the gas-phase addition MoO2(acac)2 + Si2H6 → MoO(SiH3O)(SiH3)(acac)2, acac: acetylacetonate / r2SCAN-D4//ωB97X-D3(BJ) (remark: not checked against measurements; a lower saddle may exist) / enthalpy of activation at 298 K (singlet pathway, from separated reactants) 147.0 kJ mol⁻¹
protolysis VOCl3 + HN(CH3)2 → VO(N(CH3)2)Cl2 + HCl (gas phase) / CCSD(T)//ωB97X-D3(BJ) (remark: the same calculation in ωB97M-V missed its lab check on activation energies; its basis overbinds saddles with such heavy atoms, so the barrier is probably too low) / enthalpy of activation at 298 K (singlet pathway, from separated reactants) 31.9 kJ mol⁻¹